DFT results

PBEsol+SOC gives trigonal CoCa2O3 in No. 164 a density of states within about 0.2 eV of the Fermi level of 0.756 states/eV per atom, a largest spin moment on one atom of 2.536 μB and a largest orbital moment on one atom, in size of 0.246 μB.
r2SCAN meta-GGA predicts that Nb4AuAlC2 in P-6m2 has a density of states within about 0.2 eV of the Fermi level of 0.364 states/eV per atom.